Computed values

one H2O molecule on free-standing graphene with a six-atom hole (one ring), dissociated and chemisorbed by RPBE-D3(0) on r2SCAN+rVV10 geometries (remark: one such state, which may not be the lowest) => magnitude of the strongest oppositely oriented atomic moment, PAW-sphere integration 0.52 Bohr magnetons, magnitude of the largest atomic moment in its PAW sphere 0.52 Bohr magnetons